{"compound": "Y3MgPt4Sb4", "space_group": "P-43m", "method": "DFT-LDA", "calculated bandgap energy [eV]": 0.00}
{"compound": "intermetallic ScFe₄Au", "space_group": "F-43m, No. 216", "method": "DFT (r2SCAN)", "average volume per atom [Å3/atom]": 14.1}
{"compound": "CdZn₂TeSe₂", "space_group": "Cm, No. 8", "method": "DFT-LDA", "calculated bandgap energy [eV]": 0.75}
{"compound": "intermetallic La₃Ni₂Au", "space_group": "P4/mmm, No. 123", "system": "at the lattice parameters of Y₃Ni₂Au", "method": "HISS", "electronic density of states near the Fermi level (within about 0.2 eV) [states/eV per atom]": 0.617}
{"compound": "intermetallic HfAu₄Zn₃", "space_group": "P4/mmm, No. 123", "method": "N12", "average volume per atom [Å3/atom]": 16.6}
{"compound": "In4SSe", "space_group": "C2/m", "method": "hybrid DFT (HSE06)", "remark": "doubtful: it includes the strain energy of another functional's geometry", "formation energy [eV per atom]": -0.30}
{"compound": "MgCeCo2P2", "space_group": "P-3m1", "method": "DFT-LDA", "average volume per atom [Å3/atom]": 14.2}
{"compound": "magnesium vanadium iodide (Mg₂VI₆)", "space_group": "P-31m, No. 162", "method": "rVV10", "G_VRH [GPa]": 11.04, "Hill-averaged Young's modulus [GPa]": 28.17, "C11 [GPa]": 50.84, "C12 [GPa]": 15.02, "C13 [GPa]": 9.83, "C33 [GPa]": 27.31}